Simulation summary

## CO2 adsorbed on the clean, buckled-dimer Si(100)-p(2×2) surface, molecular adsorption, coverage 0.85 nm⁻²
RPBE-D3//r2SCAN+rVV10 results
remark: the same calculation in r2SCAN+rVV10 missed its lab check
adsorption energy (negative if bound): -0.69 eV

## NiCp2 adsorbed on Ru(0001), with a quarter layer of O in hcp hollows (2×2), molecular adsorption, coverage 0.99 nm⁻²
r2SCAN+rVV10 results
remark: not checked against measurements; partly dissociated, with a bond stretched by over 18%
adsorption energy (negative if bound): -1.54 eV

## CH2NH adsorbed on W(110)
RPBE//rev-vdW-DF2 results
remark: the same calculation in rev-vdW-DF2 missed its lab check
adsorption energy E_ads (negative = bound): -1.95 eV
formation energy taking CH4(g), NH3(g) and H2(g) as reference states: 0.51 eV

## SiMe3(NMe2) adsorbed on bare In0.5Ga0.5As(110), molecular adsorption, coverage 0.69 nm⁻²
ωB97M-V//r2SCAN+rVV10 results
remark: the same calculation in r2SCAN+rVV10 missed its lab check; the alloy is an ordered stand-in
adsorption energy (negative if bound): -1.29 eV